DFT results

[GGA-PBEsol] Si2N2O (Cmc21), interstitial In, in the lowest form on its migration path (remark: not checked against measurements): Ω_rel for q = +1 with EF at the valence-band maximum = 12.0 Å^3, ΔV_rel (q = +1, EF = EC) = 22.4 Å^3
[PBEsol (partly with r²SCAN force constants) + T-matrix and Boltzmann transport] GaN, S-for-N substitution (SN), charge +1, no free-carrier scattering, 1e20 defects/cm³ (remark: the same calculation in r2SCAN missed its lab check on dopants that give free carriers): mean rate of pure mass-difference scattering of phonons by defects at 1 THz = 0.0032 ns⁻¹, mean rate of pure mass-difference scattering of phonons by defects at 1.5 THz = 0.016 ns⁻¹, mean rate of pure mass-difference scattering of phonons by defects at 2 THz = 0.053 ns⁻¹, mean rate of pure mass-difference scattering of phonons by defects at 3 THz = 0.29 ns⁻¹, mean rate of pure mass-difference scattering of phonons by defects at 4 THz = 1.4 ns⁻¹, mean rate of pure mass-difference scattering of phonons by defects at 6 THz = 1.3 ns⁻¹
[LDA] wz-GaN:Zn,Ge with 4.17% Zn and 4.17% Ge as percentages of all cation sites, stress-free, one quasi-random Ga44Zn2Ge2N48 cell (remark: not checked against measurements): electromechanical coupling factor kt² = 1.6 %
[rev-vdW-DF2] AlRu(100) surface (Pm3̄m), outer planes as cut: Al/Ru/Al/Ru at depths of 0.0/1.5/3.0/4.5 Å (remark: not checked against measurements): surface energy σ (at mid-range chemical potentials) = 1.7 J m⁻², surface energy σ (Al-poor limit) = 1.9 J m⁻², surface energy σ (Al-rich limit) = 1.6 J m⁻²
[transition-state theory on ωB97M-V//r²SCAN+rVV10] amorphous SiO₂ with 4.1 OH per 100 Å² of surface, (cyclopentadienyl)tris(dimethylamido)hafnium adsorbed on a full inhibitor layer of 2,2,6,6-tetramethyl-3,5-heptanedione (enol) (bound by Hthd + OH* → C11H19O2* + H2O; 1.4 per nm²), 1.45 nm² cell, gas at 10 Pa (remark: not checked against measurements; one patch of a glass that a learned potential made; the reference layer relaxed to a lower form; the slab has a lower form; with estimated vibrations): log10 θeq of the intact molecule at 250 °C, neglecting reactions = -5.8
[TASK] oxygen vacancy with incorporated hydrogen near the interface between amorphous Al₂O₃ and the amorphous InGaZnO₄ beneath it, 1.5 Å into the amorphous InGaZnO4 from interface 1 (remark: one site in one model; the glass itself may hold the carrier; the passivant doesn't stay bonded at the defect; a nearby site is lower; a lower state of another sort isn't counted; the same calculation in HSE06 missed its lab check): +3/+1 CTL referenced to the VBM of amorphous InGaZnO₄ = 1.59 eV
[LAK] AlScAu₂ (Fm3̄m) (remark: not checked against measurements; the lattice has imaginary phonons at 295 K in one or more functionals): ρλ at constant λ = 10.6 ×10⁻¹⁶ Ω m²
[HSE06-D3(BJ)//r²SCAN+rVV10] (101̄4) NiCl₂ surface, reaction Ni(OH)2* → Ni vacancy + Ni(OH)2(g) at a top Ni atom (originally bonded to 5 Cl), 1.44 nm² cell (remark: not checked against measurements): energy required for desorption of the etch product = 4.18 eV
[r²SCAN + T-matrix] cubic BAs, La-for-B substitution (LaB), neutral, La relaxed off the site (remark: not checked against measurements; rough, as an atom is too loosely held to be harmonic; its structure depends on the supercell's size): phonon-scattering resonance frequency f_res = 1.3 THz
[rev-vdW-DF2//r²SCAN+rVV10] (di-sec-butylamino)silane adsorbed on hydroxylated α-Al2O3(0001), with 15.3 bridging OH per nm², coverage 0.73 per nm², intact (remark: not checked against measurements): adsorption energy (negative if bound) = -0.70 eV
[r²SCAN+rVV10 with HSE06 band edges] As2Se3 (C2/m), Al on As's site, on the 4i site with 6 Se neighbours at a mean 2.68 Å, in the growth that favours it most, with chemical potentials relative to the elements of -2.17 eV for Al and 0 eV for As (remark: not checked against measurements): formation energy (charge 0, Fermi level at VBM) = -0.05 eV, defect formation energy at mid-gap = -0.05 eV
[ωB97X-D3(BJ)] reactant complex of the gas-phase abstraction Ru(Me-amd)2(CO)2 + H → Ru(CH3NC(CH2)NCH3)(Me-amd)(CO)2 + H2, doublet; Me-amd: N,N'-dimethylacetamidinate: entropy relative to the separated reactants at 298 K and 1 bar = -69.4 J/(mol K), sum of Hirshfeld atomic charges Σq over the fragment from reactant 1 = -0.01 e, net spin population (α − β) on the first reactant moiety = 0.03
[r²SCAN+rVV10] Ru(0001) slab with an ordered (2×2) overlayer of O adatoms in threefold hcp positions (¼ monolayer), surface Ru atom (bonded to O and 9 Ru, and to 2 C and W of the adsorbate; 0.9 Å below the adsorbate-free surface's top heavy atom; one of 3 alike) beside intact adsorbed W(CO)6, coverage 0.99 per nm² (remark: at best metastable, as a reacted form is lower): length of the Ru–O bond = 2.04 Å, smallest bond length d(Ru–Ru) = 2.69 Å, largest bonded Ru–Ru distance = 2.81 Å, r(Ru_surf–C_ads) = 2.28 Å, r(Ru_surf–W_ads) = 2.82 Å
[transition-state theory on optB88-vdW//r²SCAN+rVV10] beta-Si₃N₄ (0001) with 6.0 OH and 6.0 NH groups per nm², reaction O-H* + RuO4 → O-RuO3(OH)*, 1.50 nm² cell, gas at 10 Pa (remark: r2SCAN+rVV10 missed its lab check on sticking probabilities; the slab has a lower form): Arrhenius activation energy at 250 °C, relative to the adsorbed state = 1.10 eV, log10 of the first-order rate constant for reaction of the adsorbed species, in s⁻¹, at 250 °C = 1.7, lg(k_rev/s⁻¹), T = 250 °C = 11.5, log10(r_fwd / s⁻¹) per site at 250 °C, reverse reaction neglected = -6.0
[ωB97M-V//ωB97X-D3(BJ)] dissociation of an isolated TiCl₂(OH)₂ molecule into TiCl(OH)₂ and Cl⁻ upon capture of a free electron (remark: not checked against measurements): thermochemical threshold at 0 K = 0.28 eV
[r²SCAN ΔSCF on r²SCAN+rVV10 geometries] 2×1-reconstructed Si(100) slab with both atoms of every dimer singly F-terminated, Cl atom (bonded to Si of the surface) of reacted BCl3 (split into BCl2F (with F from the slab, with no bond to the surface) and Cl (on Si)), coverage 0.85 per nm² (remark: its lab check passed, but had no case like this; other products may be lower): Cl 2p3/2 core-electron binding energy (CEBE) from the adsorbate-free substrate's vacuum level on a scale anchored to one measured line = 205.17 eV